Task: estimate the r²SCAN result for Sn3Ga4In2 (C2/m).
Answer: computed Eg^SOC 0.00 eV

Task: estimate the r²SCAN result for Mn2WSe4 (P1).
Answer: computed Eg^SOC 0.00 eV

Task: estimate the r²SCAN result for Au2VNb2 (I4/mmm).
Answer: computed Eg^SOC 0.00 eV

Task: estimate the r²SCAN result for Pt2MoGe3 (Pmc2_1).
Answer: computed Eg^SOC 0.00 eV

Q: What does r²SCAN give for Pd5RhHf2 (Pbam)?
A: The computed Eg^SOC is 0.00 eV.

Task: estimate the r2SCAN+rVV10 result for BiRhBa (C2/m).
Answer: computed Eg^SOC 0.00 eV

Task: estimate the r2SCAN+rVV10 result for AuGeTe (Pmn2_1).
Answer: computed Eg^SOC 0.00 eV

Task: estimate the r²SCAN result for Hf5Zr5Ga6 (Amm2).
Answer: computed Eg^SOC 0.00 eV

Q: What does r²SCAN give for ZnAu6Cu5 (Immm)?
A: The computed Eg^SOC is 0.00 eV.

Task: estimate the HSE result for YScCTe (P-3m1).
Answer: computed Eg^SOC 0.00 eV

Q: What does r²SCAN give for MoW6V (P4/mmm)?
A: The computed Eg^SOC is 0.00 eV.

Task: estimate the r²SCAN result for In3CuPt2YGd2 (Amm2).
Answer: computed Eg^SOC 0.00 eV

Q: What does HSE give for PtTe5 (Cmmm)?
A: The computed Eg^SOC is 0.00 eV.

Q: What does r2SCAN+rVV10 give for Tl8Br3Cl4 (C2/m)?
A: The computed Eg^SOC is 0.00 eV.

Task: estimate the HSE result for Ba5RhSb2 (Pbam).
Answer: computed Eg^SOC 0.00 eV

Task: estimate the r²SCAN result for Sc2MnIr3 (P63/mmc).
Answer: computed Eg^SOC 0.00 eV